DFT results

Crystal, Case, Theory, Remark, Result
(2×1) reconstruction of clean Si(001), "band of the antisymmetric Si-H stretch of SiH3 bonded to Ge (2 modes per cell) at the reacting site after the step SiH4(g) → SiH3* + H* (at neighbouring atoms of two dimers in one row (bare Si and bare Ge)), computational cell 2.4 nm² in area", r2SCAN+rVV10, not checked against measurements; the product may have lower forms, IR intensity per cell with the field normal to the surface 7.5 km/mol
a-SiO2 (4.1 OH/nm²), "band of the Si-O stretch of OH bonded to Si (the lower in wavenumber of 2 such; one mode per cell) at the reacting site before the step O-H* + O-Hf(C5H5)(NMe2)2* → (O)2Hf(C5H5)(NMe2)* + HNMe2 (earlier: HfCp(NMe2)3 binds at O-H and loses NMe2 as HNMe2), computational cell 1.5 nm² in area", r2SCAN+rVV10, "not checked against measurements; one small patch, and a learned potential made the glass", IR intensity per cell with the field normal to the surface 1.3 km/mol
β-Si3N4(10-10) with NH2 and NH coverages of 4.5 and 4.5 nm⁻², "band of the umbrella of CH3 bonded to Si (3 modes per cell) at the reacting site after the step N-H* + SiMe3(NMe2) → N-SiMe3* + HNMe2, computational cell 1.3 nm² in area", HSE06-D3(BJ), not checked against measurements; the product may have lower forms, IR intensity per cell with the field normal to the surface 30 km/mol
Mo(110) (clean), "band of the C-C stretch of CH3 bonded to C (mixed with the symmetric N-C stretch of CH bonded to two C and N; the 3rd highest in wavenumber of 3 such; one mode per cell) at the reacting site after the step SiH3(NiPr2) → SiH3* + NiPr2*, computational cell 1.1 nm² in area", r2SCAN+rVV10, not checked against measurements; the product may have lower forms, IR intensity per cell with the field normal to the surface 3.1 km/mol
hydroxylated monoclinic HfO2(-111) slab carrying 2.3 bridging and 2.3 terminal OH groups per square nanometer, "band of the Hf-F stretch of F bonded to Hf and Mo (3 modes per cell) at the reacting site after the step O-H* + MoF6 → O-MoF5* + HF, computational cell 1.3 nm² in area", PBEsol, "not checked against measurements; other bonds also changed, which the equation doesn't show; the product may have lower forms; less sure, as it couples to atoms that were held; rough, from few k-points", "absolute IR intensity A per cell (E ∥ surface, both directions summed) 130 km/mol"
"hydroxylated α-Al2O3(1-102), with 4.1 terminal OH and 4.1 bridging OH per nm²", "band of the bend of OH bonded to three Al (the 2nd highest in wavenumber of 4 such; one mode per cell) at the reacting site after the step O-H* + SiMe3(NMe2) → O-SiMe3* + HNMe2, 1.2 nm² cell", r2SCAN+rVV10, not checked against measurements; the product may have lower forms, IR intensity per cell with the field normal to the surface 0.7 km/mol
Ru(0001) (clean), "band of the antisymmetric Si-Cl stretch of Cl bonded to Ru and Si (one mode per cell) at the reacting site after the step SiCl4 → SiCl3* + Cl*, computational cell 1.0 nm² in area", PBEsol, not checked against measurements; the product may have lower forms, IR intensity per cell with the field normal to the surface 0.0 km/mol
Rh(111) (clean), "band of the rock of NH2 bonded to two Rh (2 modes per cell) at the reacting site after the step N2H4 → NH2* + NH2* (N2H4 dissociates at its N-N bond), computational cell 1.0 nm² in area", rev-vdW-DF2, not checked against measurements; the product may have lower forms, IR intensity per cell with the field normal to the surface 0.0 km/mol
a-InGaZnO4 (6.9 OH/nm²), "band of the bend of OH bonded to Ga (the higher in wavenumber of 2 such; one mode per cell) at the reacting site before the step O-H* + O-AlCl2* → (O)2AlCl* + HCl (earlier: AlCl3 monomer binds at O-H and loses Cl as HCl), computational cell 1.2 nm² in area", r2SCAN+rVV10, "not checked against measurements; one small patch, and a learned potential made the glass; other bonds also changed, which the equation doesn't show", IR intensity per cell with the field normal to the surface 0.1 km/mol